Calculated properties

## cubic CaAg$_{4}$Au (space group F$\bar{4}$3m)
r2SCAN results
absorption cross section per unit volume of a small sphere in water from 400 to 700 nm: 34 μm²/μm³
absorption cross section per unit volume of a small sphere in water from 700 to 1350 nm: 3.7 μm²/μm³

## orthorhombic Ca$_{3}$Rh$_{2}$Zn$_{3}$ (space group Cmcm)
r2SCAN results
absorption cross section per unit volume of a small sphere in water from 400 to 700 nm: 23 μm²/μm³
absorption cross section per unit volume of a small sphere in water from 700 to 1350 nm: 6.2 μm²/μm³

## rhombohedral Ag$_{4}$InP$_{10}$ (space group R3m)
r2SCAN results
absorption cross section per unit volume of a small sphere in water from 400 to 700 nm: 5.7 μm²/μm³
absorption cross section per unit volume of a small sphere in water from 700 to 1350 nm: 2.7 μm²/μm³

## NbRhPd2 (space group P4/mmm)
r2SCAN results
absorption cross section per unit volume of a small sphere in water from 400 to 700 nm: 6.6 μm²/μm³
absorption cross section per unit volume of a small sphere in water from 700 to 1350 nm: 1.9 μm²/μm³

## hexagonal BaNi$_{5}$ (space group P6/mmm)
r2SCAN results
absorption cross section per unit volume of a small sphere in water from 400 to 700 nm: 18 μm²/μm³
absorption cross section per unit volume of a small sphere in water from 700 to 1350 nm: 4.5 μm²/μm³

## tetragonal Y$_{5}$Rh$_{2}$Sb (space group I4/mcm)
r2SCAN results
absorption cross section per unit volume of a small sphere in water from 400 to 700 nm: 17 μm²/μm³
absorption cross section per unit volume of a small sphere in water from 700 to 1350 nm: 6.5 μm²/μm³

## Sb3O2S3 (space group I4/mmm)
r²SCAN+rVV10 results
absorption cross section per unit volume of a small sphere in water from 400 to 700 nm: 13 μm²/μm³
absorption cross section per unit volume of a small sphere in water from 700 to 1350 nm: 2.1 μm²/μm³

## tetragonal Sr$_{2}$Pd$_{3}$ZnAs$_{4}$ (space group P$\bar{4}$m2)
r2SCAN results
absorption cross section per unit volume of a small sphere in water from 400 to 700 nm: 24 μm²/μm³
absorption cross section per unit volume of a small sphere in water from 700 to 1350 nm: 7.8 μm²/μm³

## antiperovskite manganese copper nitride (space group Pm$\bar{3}$m)
r2SCAN results
absorption cross section per unit volume of a small sphere in water from 400 to 700 nm: 15 μm²/μm³
absorption cross section per unit volume of a small sphere in water from 700 to 1350 nm: 6.2 μm²/μm³

## orthorhombic Pd$_{2}$IrSe$_{2}$ (space group Ibam)
r2SCAN results
absorption cross section per unit volume of a small sphere in water from 400 to 700 nm: 15 μm²/μm³
absorption cross section per unit volume of a small sphere in water from 700 to 1350 nm: 4.8 μm²/μm³

## orthorhombic Ca$_{2}$LaZn$_{3}$ (space group Cmmm)
r2SCAN results
absorption cross section per unit volume of a small sphere in water from 400 to 700 nm: 28 μm²/μm³
absorption cross section per unit volume of a small sphere in water from 700 to 1350 nm: 6.2 μm²/μm³

## tetragonal TiFe$_{4}$Si$_{2}$ (space group P4$_{2}$/mnm)
r2SCAN results
absorption cross section per unit volume of a small sphere in water from 400 to 700 nm: 15 μm²/μm³
absorption cross section per unit volume of a small sphere in water from 700 to 1350 nm: 4.3 μm²/μm³

## In2TaF8 (space group P-1)
r²SCAN+rVV10 results
absorption cross section per unit volume of a small sphere in water from 400 to 700 nm: 1.6 μm²/μm³
absorption cross section per unit volume of a small sphere in water from 700 to 1350 nm: 7.4 μm²/μm³

## hexagonal Fe$_{2}$Ga (space group P$\bar{6}$2m)
r2SCAN results
absorption cross section per unit volume of a small sphere in water from 400 to 700 nm: 17 μm²/μm³
absorption cross section per unit volume of a small sphere in water from 700 to 1350 nm: 5.5 μm²/μm³

## monoclinic AuP$_{2}$ (space group C2/c)
r2SCAN results
absorption cross section per unit volume of a small sphere in water from 400 to 700 nm: 11 μm²/μm³
absorption cross section per unit volume of a small sphere in water from 700 to 1350 nm: 9.6 μm²/μm³

## Sr2Ir2In (space group Immm)
r2SCAN results
absorption cross section per unit volume of a small sphere in water from 400 to 700 nm: 17 μm²/μm³
absorption cross section per unit volume of a small sphere in water from 700 to 1350 nm: 5.8 μm²/μm³

## cubic Laves phase terbium dialuminide
r2SCAN results
absorption cross section per unit volume of a small sphere in water from 400 to 700 nm: 12 μm²/μm³
absorption cross section per unit volume of a small sphere in water from 700 to 1350 nm: 4.1 μm²/μm³

## monoclinic Mg$_{3}$Si$_{2}$ (space group C2/c)
r2SCAN results
absorption cross section per unit volume of a small sphere in water from 400 to 700 nm: 7.1 μm²/μm³
absorption cross section per unit volume of a small sphere in water from 700 to 1350 nm: 3.9 μm²/μm³

## hexagonal La$_{2}$B$_{3}$Cl (space group P$\bar{6}$m2)
r2SCAN results
absorption cross section per unit volume of a small sphere in water from 400 to 700 nm: 17 μm²/μm³
absorption cross section per unit volume of a small sphere in water from 700 to 1350 nm: 7.5 μm²/μm³

## orthorhombic Ba$_{4}$Au$_{3}$Ge (space group Pmm2)
r2SCAN results
absorption cross section per unit volume of a small sphere in water from 400 to 700 nm: 27 μm²/μm³
absorption cross section per unit volume of a small sphere in water from 700 to 1350 nm: 9.5 μm²/μm³

## monoclinic In$_{4}$Ge (space group C2/m)
r2SCAN results
absorption cross section per unit volume of a small sphere in water from 400 to 700 nm: 5.2 μm²/μm³
absorption cross section per unit volume of a small sphere in water from 700 to 1350 nm: 1.6 μm²/μm³

## CaIrSn5 (space group P4/mmm)
r2SCAN results
absorption cross section per unit volume of a small sphere in water from 400 to 700 nm: 11 μm²/μm³
absorption cross section per unit volume of a small sphere in water from 700 to 1350 nm: 4.2 μm²/μm³

## Y6Ru5Ag (space group Immm)
r2SCAN results
absorption cross section per unit volume of a small sphere in water from 400 to 700 nm: 20 μm²/μm³
absorption cross section per unit volume of a small sphere in water from 700 to 1350 nm: 6.2 μm²/μm³

## tetragonal Mn$_{2}$ZnGe (space group P4/mmm)
r2SCAN results
absorption cross section per unit volume of a small sphere in water from 400 to 700 nm: 13 μm²/μm³
absorption cross section per unit volume of a small sphere in water from 700 to 1350 nm: 4.9 μm²/μm³